1. NbS (niobium(II) sulfide) [P-6m2], (0001)-plane biaxial strain: +2.25%, cell clamped out of plane: SG4 calculated band gap E_g 0.00 eV
2. YHCl2 [P63/mmc], +1% uniaxial strain along [1-100]: rVV10 average electron effective mass 0.81 m_e
3. Sc4RuPd2Zn [R-3m]: LDA (VWN) (remark: doubtful: the k-mesh, or the interpolation on it, may be too coarse) average DOS within approximately ±0.2 eV of the Fermi level 0.584 states/eV per atom
4. CTe2 (carbon ditelluride) [Pbcn], at 1.5 gigapascals: DFT (LDA) average electron effective mass 0.47 m_e
5. CdS (cadmium monosulfide) [R-3m]: GLLB-SC reciprocal of the direction-averaged inverse hole effective mass 1.327 m_e; vs experiment: CdS (phase not stated): hole mass = 0.8 m_e (weighted average)
6. MgGeO3 (magnesium metagermanate) [P2_1/m]: vdW-DF-cx (remark: doubtful: it includes the strain energy of another functional's geometry) formation energy from the elements -2.11 eV per atom; vs experiment: MgGeO3 (phase not stated): formation enthalpy = -1208.3 kJ/mol (298 K)
7. MnFe5CoGe [P2/m], +2% biaxial strain parallel to (100): DFT (r2SCAN) magnetization M 2.24 Bohr magnetons per atom
8. VSi [P213]: PBEsol+DMFT max. long-lived d moment (PM state) 0.158 Bohr magnetons, instantaneous d-shell moment (maximum over sites) 1.868 Bohr magnetons, quasiparticle mass enhancement 1.246